Calculated properties

We ran r²SCAN+D4 on P at the Se position (P<sub>Se</sub>) in CdAl<sub>2</sub>S<sub>3</sub>Se (P1) (1 of 5 replaced) and found that its calculated widest band gap in the vicinity of the Fermi level is 1.578 eV and its calculated energy of the lowest unoccupied state relative to the highest occupied state is 1.578 eV. When Hf substituting for Y in Ba3YSb3 (C2/c) (1 in 4) is calculated with WC, the calculated energy of the lowest unoccupied state relative to the highest occupied state is 0.000 eV. When Ba<sub>2</sub>TaS<sub>2</sub>Se<sub>2</sub> (I4/mmm) is calculated with r2SCAN, the formation energy from the elements is -1.88 eV per atom. When Ba<sub>2</sub>Pt<sub>2</sub>Al (R-3m) is calculated with HSE06, the calculated band-gap energy is 0.00 eV. When a neutral P vacancy (site 2 of 2) in InGa4P3As2 (I-4m2) (30-atom cell, from the pure elements) is calculated with SOGGA11 (remark: doubtful: it includes the strain energy of another functional's geometry), the defect formation enthalpy ΔH<sub>f</sub> is 3.11 eV. When CaIrAl<sub>5</sub>Ga (P4mm) is calculated with LDA, the calculated band-gap energy is 0.00 eV. We ran HSE06 on the Zr<sub>3</sub>GeO(1 0 0) surface (Cmcm) (thickness t = 3.5 Å) (remark: doubtful: it includes the strain energy of another functional's geometry) and found that its surface energy per unit area is 1.74 J/m^2. When Mo at the Si position (Mo<sub>Si</sub>) in MgCu<sub>2</sub>SiS<sub>4</sub> (Pmn2<sub>1</sub>) (1 of 4 replaced) is calculated with r2SCAN, the substitutional energy is 1.34 eV.